| Formula | Space group | Case | Functional | Remark | Result |
|---|---|---|---|---|---|
| clean GaAs(110) surface | - | reaction Mg (adatom) + Ga (top layer) → Mg (top layer) + Ga (adatom) (an adatom's exchange into the top layer), 1.35 nm² cell | transition-state theory on RPBE//r2SCAN+rVV10 | not checked against measurements | log10 of the rate constant of crossing the barrier in s⁻¹ (400 °C) 5.8; log10 of the rate constant of crossing the barrier in s⁻¹ (550 °C) 7.1; log10 of the rate constant of crossing the barrier in s⁻¹ (700 °C) 8.1 |
| boron nitride | F-43m | Sn_B, charge +1, no free-carrier scattering, 1e20 defects/cm³ | HSE06 (partly with r2SCAN force constants) + T-matrix and Boltzmann transport | the same calculation in r2SCAN missed its lab check on dopants that give free carriers; from a small supercell, whose images affect the defect strongly | mean phonon-defect scattering rate from the mass change alone (3 THz) 2.4 ns⁻¹; mean phonon-defect scattering rate from the mass change alone (4 THz) 12 ns⁻¹; mean phonon-defect scattering rate from the mass change alone (6 THz) 490 ns⁻¹; mean phonon-defect scattering rate from the mass change alone (8 THz) 310 ns⁻¹; mean phonon-defect scattering rate from the mass change alone (12 THz) 70 ns⁻¹; mean phonon-defect scattering rate from the mass change alone (16 THz) 59 ns⁻¹ |
| anatase TiO2 | I41/amd | Al on Ti's site, charge 0, spin 1/2, about Cs symmetry, nucleus: O with 2 Ti at 1.88 to 2.00 Å and 1 Al at 1.89 Å, 2.65 Å from the atom with the most spin, mean of 2 alike | PBEsol on HSE06 geometries | a lower, rearranged state exists | isotropic ¹⁷O hyperfine coupling a -6.71 MHz; axial ¹⁷O hyperfine coupling b (A∥ = a + 2b) -10.7 MHz; quadrupole coupling eQVzz/h of ¹⁷O -1.08 MHz; net spin on the atom (in its Voronoi cell) 0.068 electrons |
| gas-phase formation of SiHI2NHNH2 and H2 from SiH2I2 and N2H4 by protonolysis | - | - | transition-state theory with Eckart tunneling on ωB97M-V//ωB97X-D3(BJ) | this method missed its lab check on rates | log10 of the reaction probability per collision (100 °C, high-pressure limit) -22.4; log10 of the reaction probability per collision (200 °C, high-pressure limit) -18.9; log10 of the reaction probability per collision (300 °C, high-pressure limit) -16.6; log10 of the reaction probability per collision (400 °C, high-pressure limit) -14.9 |
| dissociation step *CHOH → *CH + *OH on the (0001) facet of Ru | - | - | harmonic transition-state theory on optB88-vdW//rev-vdW-DF2 | the same calculation in rev-vdW-DF2 missed its lab check on barriers | log10 of the forward rate constant in s⁻¹ (200 °C) 10.4; log10 of the forward rate constant in s⁻¹ (300 °C) 10.9; log10 of the forward rate constant in s⁻¹ (400 °C) 11.3; log10 of the backward rate constant in s⁻¹ (300 °C, per site at unit coverages) -0.6 |
| the reaction Al(acac)* → Al* + acac* on Mo(111) | - | acac: acetylacetonate | optB88-vdW//rev-vdW-DF2 | this method puts whole depositions too far uphill | reaction energy (each species adsorbed separately) -0.08 eV |
| gas-phase reaction AlH3 → AlH2 + H | - | - | PBE0-D3(BJ) | - | Al-H distance to the leaving ligand in the reactant 1.584 Å; total Wiberg-Mayer bond order to the leaving ligand 0.93; relaxed force constant of the bond that breaks 212 N/m; Bader charge on the leaving ligand in the reactant -0.74 e; electronic dissociation energy to unrelaxed fragments 349 kJ/mol |
| α-quartz SiO2(0001) with 9.7 geminal silanols per nm² | - | etch step (*O)2SiF2 + HF(g) + HF(g) → (*O)SiF3 + *OH + HF(g) (HF breaking the Si-O back bond, with a second HF as the proton's relay), 1.44 nm² cell | ωB97M-V//r2SCAN+rVV10 with a CCSD(T) cluster correction | r2SCAN+rVV10 missed its lab check on barriers; a higher saddle may lie on the way; the saddle covers only a later part of the step; the saddle covers only part of the step | reverse barrier (from the adsorbed products) 0.79 eV |
| interstitial H near the Si(001)/Al2O3 interface | - | 0.2 Å into the Si from interface 2, the lower (001) face of Si against Al2O3, bonded to 1 O at charge +1, bonded to 1 Si at charge -1 | HSE06 hybrid DFT | one site in one model | net spin moment (charge state -1) 0.00 μB; length of the H atom's shortest bond, to Si (charge state -1) 1.488 Å; intrinsic atomic orbital (IAO) charge of the H atom (charge state -1) -0.17 e |
| NH2/NH-terminated β-Si3N4(0001) (6.0 and 6.0 nm⁻², respectively) | - | reaction N-SiH2I* + H → N-SiH2* + HI (ligand's removal by a hydrogen atom; following N-H* + SiH2I2 → N-SiH2I* + HI; the grafted Si is bonded to one NH of the surface), 1.50 nm² cell | r2SCAN+rVV10 | not checked against measurements; no other adsorption site was searched | adsorption energy before reaction (negative if bound) -0.17 eV |
| S at the asymmetric 35.4° grain boundary (1 -4 1)/(-11 -4 5) (Σ27) in L12 Al3Sc | - | lowest arrangement found, 1.88 solute atoms per nm² | LAK + Landauer transport | the same calculation in r2SCAN missed its lab check on pure metals' clean boundaries; the solute changed the boundary's structure; a lower structure may exist | specific resistance added to the clean boundary's 0.27 fΩ m²; specific resistance 2.05 fΩ m²; mean electron reflection probability (incident from the (1 -4 1) grain) 54.5 %; mean electron reflection probability (incident from the (-11 -4 5) grain) 53.4 %; Landauer conductance per area 0.2624 ×10¹⁵ S/m² |
| melt-quenched amorphous InGaZnO4 (quench rate 3 K/ps) | - | O atom (bonded to 3 Ga at 1.86 to 1.93 Å), defect-free, quenched sample 2 | r2SCAN with semicore states | such values missed their lab check; a learned potential made the glass | quadrupole coupling C_Q of ¹⁷O 6.37 MHz |
| interstitial O in amorphous Ga-Zn oxide (Ga:Zn = 1:1) | - | at a site where it rests at charge 0 as a peroxide ion, with O bonded to Zn at 2.02 Å, Ga at 2.04 Å, Zn at 2.25 Å, and O bonded to Zn at 1.99 Å, Zn at 2.02 Å | r2SCAN meta-GGA | a learned potential made the glass; not checked against measurements, and a related check on crystals missed; the RPA puts such levels lower in energy; one site in one model | transition level below conduction band (0/-2) 1.22 eV |
| electron-impact dissociative attachment of SnH2(OH)2 gas forming SnH(OH)2 and H⁻ | - | - | PBE0-D3(BJ)//ωB97X-D3(BJ) | not checked against measurements | thermochemical threshold energy at 0 K 2.36 eV |
| substitutional H_O defect at the (010) 180° domain wall of Pca2_1 HfO2 | - | with the tetragonal pattern kept and the polar layers in register, charge +1, defect at (0.25, 0.75, 0.25) of the non-polar parent's cell, 3-fold O site, one defect per 53 Å² of wall, wall moving with oxygen staying in its cation tetrahedron | HSE06 on r2SCAN+rVV10 geometries | not checked against measurements | barrier for the same area of wall without the defect 0.254 eV |
| amorphous In-Zn oxide (In:Zn = 1:1) | - | O atom (bonded to 4 In; 3.05 Å from the defect) at interstitial H (charge -1; as a hydroxyl; nearest metals In at 2.6 Å, In at 2.6 Å, Zn at 2.7 Å, In at 2.7 Å and In at 2.9 Å) | r2SCAN meta-GGA | such values missed their lab check; a learned potential made the glass; it may ionize in a larger cell; metals trap two of the electrons, and in HSE06 such forms are almost never as stable as charge +1; the sign means little, as η is near 1 | quadrupole coupling C_Q of ¹⁷O -1.95 MHz; field-gradient asymmetry η 0.99 |
| amorphous In-Ga-Zn oxide (In:Ga:Zn = 3:1:1) | - | Zn atom (neighbours O at 1.93, 1.94, 1.99 and 2.06 Å; nearest metal In at 2.96 Å; 2.71 Å from the defect) at interstitial H (charge +1; as a hydroxyl; nearest metals Ga at 2.4 Å, Zn at 2.7 Å, Zn at 2.8 Å, Zn at 2.9 Å and Ga at 3.0 Å) | r2SCAN ΔSCF | not checked against measurements; a learned potential made the glass; without the cell's charged background, about 0.2 eV higher per unit of positive charge | core-level Zn 2p binding-energy shift (relative to its element's mean in the defect-free film) 0.27 eV |
| baddeleyite-type hafnium(IV) oxide | - | N_i-Zr_Hf pair, charge +1, C1 symmetry, local vibrational mode: the only one | r2SCAN meta-GGA | - | share of the mode's kinetic energy (on the defect's N) 0.50; share of the mode's kinetic energy (on an O 1.46 Å from the defect's N) 0.33; share of the mode's kinetic energy (on an O 1.51 Å from the defect's N) 0.12 |
| 2D SnTe (monolayer, SnS prototype) | - | at +4% strain along the armchair axis with the other axis held, relaxed from a polar start | r2SCAN+rVV10 | not checked against measurements | 2D stress along the armchair axis (positive if tensile) 0.67 N/m; 2D stress along the zigzag axis (positive if tensile) 0.62 N/m |
| VN | P-6m2 | Co migration by the vacancy mechanism, on N's site, paired with a vacancy of N | r2SCAN meta-GGA | - | Bader charge of Co (at the transition state) -0.90 e; magnetic moment of Co (at the transition state) 0.19 μB; relaxation volume (at the transition state) 11.6 Å³; shortest Co-N distance (at the transition state) 1.98 Å; shortest Co-V distance (at the transition state) 2.09 Å |
| gas-phase reaction Si(NMe2)2(OH)2 → Si(NMe2)(OH)2 + NMe2 | - | - | ωB97M-V//PBE0-D3(BJ) | not checked against measurements | bond dissociation enthalpy at 298 K 425.1 kJ/mol; Gibbs energy of reaction at 298 K and 1 bar 367 kJ/mol; Gibbs energy of reaction at 500 K and 1 bar 327 kJ/mol; Gibbs energy of reaction at 700 K and 1 bar 287 kJ/mol |
| wet-etch step in which aqueous H2O2 breaks the Zr-O bond of the ZrO2 cluster model Zr(OH)2F-OZr(OH)3 while keeping its own O-O bond | - | 3 further explicit waters, etchant at 1 mol/L, a path on which the metal first binds the new group | ωB97M-V/SMD//B3LYP-D4 | this method missed its lab check; a lower path may exist; the metal has fewer neighbors than in many solids, so may react far more easily than its film; the metal may hold too few waters; ωB97M-V's barriers on metals are below measured ones; forms with a further bridge, which can be much lower, were left out | Gibbs energy barrier at 25 °C (largest rise from the reactants or any minimum reached first, even off the path) 96.3 kJ/mol; log10 of the Eyring rate per bond in s⁻¹ (25 °C, 1 mol/L of etchant) -4.1 |
| adsorbate-free β-Ga2O3(010) | - | C atom (in C5HF6O2; bonded to H and 2 C, and to Ga of the surface) of reacted hexafluoroacetylacetone (enol) (split into C5HF6O2 (on Ga and O) and H (on O)), coverage 0.73 per nm² | HSE06 ΔSCF on r2SCAN+rVV10 geometries | not checked against measurements; the surface is metastable, as it has a lower form; other products may be lower | core-level C 1s binding-energy shift (relative to C bonded to H and 2 C in gaseous Hhfac) -1.33 eV |
| SiH3(NMe2) adsorbed on Ge(100)-(2×1), with one H on each dimer atom | - | coverage 0.78 per nm², intact | r2SCAN+rVV10 | - | net Bader charge on the adsorbate -0.02 e; vacuum level shift on adsorption -0.19 eV |